Calculated properties

| compound | symmetry | system | method | remark | result |
|---|---|---|---|---|---|
| diamond-cubic Ge | - | interstitial ruthenium (Ru_i) diffusion, path: the lowest for long-range travel, charge 0 | DFT (r2SCAN) | this method missed its lab check | E_m(ΔV/V_0 = -1.5%, hydrostatic strain) 0.486 eV; E_m(ΔV/V_0 = +1.5%, hydrostatic strain) 0.381 eV; E_m at -2% biaxial (001) in-plane strain, most favourable orientation 0.470 eV; E_m at +2% biaxial (001) in-plane strain, most favourable orientation 0.289 eV; E_m under [110] uniaxial stress at -1% strain (most favourable orientation) 0.438 eV; E_m under [110] uniaxial stress at +1% strain (most favourable orientation) 0.383 eV |
| wurtzite AlN | P63mc | migration of the Hf_Al–V_Al pair, path: the lowest for long-range travel, charge -2 | DFT (r2SCAN) | a rival form or path lies close; not checked against measurements | E_m(ΔV/V_0 = -1.5%, hydrostatic strain) 3.068 eV; E_m(ΔV/V_0 = +1.5%, hydrostatic strain) 2.938 eV; migration energy at -2% biaxial strain in the (001) plane 2.776 eV; migration energy at +2% biaxial strain in the (001) plane 3.085 eV; E_m under [100] uniaxial stress at -1% strain (most favourable orientation) 2.964 eV; E_m under [100] uniaxial stress at +1% strain (most favourable orientation) 3.024 eV |
| 4H-SiC | - | migration of the P_Si–V_Si pair, path: the lowest for long-range travel within one plane, charge +1 | DFT (r2SCAN) | a change of spin could lower the barrier; a rival form or path lies close; not checked against measurements | E_m(ΔV/V_0 = -1.5%, hydrostatic strain) 5.728 eV; E_m(ΔV/V_0 = +1.5%, hydrostatic strain) 5.200 eV; migration energy at -2% biaxial strain in the (001) plane 5.806 eV; migration energy at +2% biaxial strain in the (001) plane 5.074 eV; E_m under [100] uniaxial stress at -1% strain (most favourable orientation) 5.448 eV; E_m under [100] uniaxial stress at +1% strain (most favourable orientation) 5.382 eV |
| wurtzite GaN | P63mc | B migration by the interstitial mechanism, path: the lowest for long-range travel within one plane, charge +3 | DFT (r2SCAN) | a rival form or path lies close; not checked against measurements | E_m(ΔV/V_0 = -1.5%, hydrostatic strain) 1.258 eV; E_m(ΔV/V_0 = +1.5%, hydrostatic strain) 1.214 eV; migration energy at -2% biaxial strain in the (001) plane 1.357 eV; migration energy at +2% biaxial strain in the (001) plane 1.132 eV; E_m under [100] uniaxial stress at -1% strain (most favourable orientation) 1.205 eV; E_m under [100] uniaxial stress at +1% strain (most favourable orientation) 1.174 eV |